Task: estimate the HSE06 on r2SCAN geometries result for an In atom (bonded to 6 O; 3.92 Å from the defect) at an O vacancy with one H 3.7 Å away (charge -1; as H on metal; the missing O was bonded to 3 In; the metals nearest to the vacant site are In at 1.9 Å, In at 2.0 Å, In at 2.4 Å, In at 2.7 Å and Zn at 4.0 Å) in amorphous indium-zinc oxide (5:1 In:Zn) (remark: such values missed their lab check, which had only other elements; a learned potential made the glass; the structure isn't a minimum in HSE06; it may ionize in a larger cell; metals trap two of the electrons, and in HSE06 such forms are almost never as stable as charge +1).
Answer: ¹¹⁵In quadrupole coupling C_Q (eQV_zz/h) 147 MHz

Q: What does r²SCAN give for an In atom (bonded to 5 O; 2.86 Å from the defect) at an O vacancy (charge +2; the missing O was bonded to 1 In and 3 Zn; nearest metals Zn at 2.0 Å, Zn at 2.1 Å, Zn at 2.5 Å, In at 2.8 Å and In at 2.9 Å) in amorphous indium-zinc oxide (1:2 In:Zn) (remark: such values missed their lab check, which had only other elements; a learned potential made the glass; includes a lasting rearrangement of the glass; the sign means little, as η is near 1)?
A: The ¹¹⁵In quadrupole coupling C_Q (eQV_zz/h) is -161 MHz and the EFG tensor asymmetry is 0.93.

Q: What does LAK on r2SCAN geometries give for an In atom (with a share of the trapped electrons; neighbours O at 2.14, 2.16, 2.21 and 2.62 Å; nearest metal Zn at 2.65 Å; 3.39 Å from the defect) at interstitial H (charge -1; as a hydroxyl; nearest metals Zn at 2.4 Å, Zn at 2.6 Å, In at 2.7 Å, In at 2.8 Å and In at 2.8 Å) in amorphous indium-zinc oxide (2:1 In:Zn) (remark: such values missed their lab check, which had only other elements; a learned potential made the glass; it may ionize in a larger cell; metals trap two of the electrons, and in HSE06 such forms are almost never as stable as charge +1)?
A: The ¹¹⁵In quadrupole coupling C_Q (eQV_zz/h) is -341 MHz and the EFG tensor asymmetry is 0.64.

Q: What does HSE06 on r2SCAN geometries give for an In atom (bonded to 5 O and 1 H; to 5 O without the defect; 2.18 Å from the defect) at an O vacancy with one H 2.5 Å away (charge -1; as H on metal; the missing O was bonded to 3 In; the metals nearest to the vacant site are In at 1.7 Å, In at 2.0 Å, In at 2.5 Å, In at 3.3 Å and In at 4.0 Å) in In₂O₃ with an amorphous structure (remark: such values missed their lab check, which had only other elements; a learned potential made the glass; it may ionize in a larger cell; metals trap two of the electrons, and in HSE06 such forms are almost never as stable as charge +1)?
A: The ¹¹⁵In quadrupole coupling C_Q (eQV_zz/h) is -139 MHz.